formula & system & method & remark & result \\
\hline
a-SiCN:H (39 at.% H, Si$_{36}$N$_{22}$C$_{28}$H$_{54}$) & reaction Si-N + CH3OH → Si-OCH3 + H-N of one molecule with one Si-N bond, at one 1.79 Å bond picked for a low product, with the attacked Si bonded to 4 N, and the leaving N to 3 Si at angles of 112° and 127° to the bond, with the molecule beside it, before it reacts & r2SCAN+rVV10 & the glass is a bond-switching model & Bader charge on Si at the site of attack 3.08 e; Bader charge on the leaving N atom -2.32 e; net Bader charge on the reacting molecule's O -1.15 e; Bader effective charge of the H atom that undergoes transfer 0.59 e \\
carbon-doped oxide (SiCOH) with two CH3 for every three Si (amorphous Si$_{27}$C$_{18}$O$_{45}$H$_{54}$ model) & reaction Si-CH3 + HF → Si-F + CH4 of one molecule with one Si-CH3 bond, product of attack on Si (linked to 3 O, 1 C) with C leaving (linked to 3 H, 1 Si, at 110°/111°/111° to the bond), for one representative linkage of 1.84 Å & r2SCAN+rVV10 & the glass is a bond-switching model & Bader charge on Si at the site of attack 3.27 e; net Bader charge on the reacting molecule's F -0.85 e \\